Simulation summary

With r2SCAN, we obtain for hexagonal SrGa₂ (strontium digallide) (P6/mmm) a ħω_ph at 50% of cumulative ρ(77 K) of 12 meV.